Computed values

* wurtzite SiGe (P63mc), P substituting for Ge, 1 in 24: r2SCAN length of lattice vector a 3.908 Å, c-axis lattice parameter 6.400 Å, ⟨d⟩ from the doped site to its 4 NNs 2.348 Å, volumetric strain based on volume per atom -0.516 %
* orthorhombic TaWMo$_{2}$Se$_{8}$ (Pmm2, orthorhombic), Sb substitutional on Se (Sb$_{\mathrm{Se}}$) (next to 1 Mo and 2 W), 1-in-16 replacement: PBE+D3(BJ) length of lattice vector a 3.329 Å, lattice parameter b 12.55 Å, c-axis lattice parameter 5.774 Å, ⟨d⟩ from the doped site to its 3 NNs 2.753 Å, volumetric strain based on volume per atom 0.054 %
* tetragonal CoPtSi$_{4}$ (P4/mmm, tetragonal): PBEsol length of lattice vector a 3.815 Å, c-axis lattice parameter 5.798 Å
* orthorhombic MgZnHgTe$_{3}$ (Imm2, orthorhombic): PBEsol length of lattice vector a 4.466 Å, lattice parameter b 4.485 Å, c-axis lattice parameter 19.07 Å, mass density 5.853 g/cm^3, ⟨d$_{NN}$⟩ 2.718 Å, shortest nearest-neighbor distance 2.654 Å
* Ba2SrTi3O9 (Cmmm): PBE length of lattice vector a 5.662 Å, lattice parameter b 16.96 Å, c-axis lattice parameter 4.000 Å, mass density 5.617 g/cm^3, ⟨d$_{NN}$⟩ 2.158 Å, average nearest-neighbor distance around Ti (CN = 6) 2.001 Å
* tetragonal LaScSb (I4/mmm, tetragonal): PBEsol length of lattice vector a 4.482 Å, c-axis lattice parameter 16.51 Å
* monoclinic Ge$_{3}$Si$_{7}$ (Cm, monoclinic), In substitutional on Ge (In$_{\mathrm{Ge}}$) (site 2 of 3), In doping level: 11.1%: PBE length of lattice vector a 13.14 Å, lattice parameter b 3.910 Å, c-axis lattice parameter 9.700 Å, ⟨d⟩ from the doped site to its 4 NNs 2.583 Å, volumetric strain based on volume per atom 1.431 %
* La6PbSn (P4/mmm): PBE length of lattice vector a 5.072 Å, c-axis lattice parameter 10.16 Å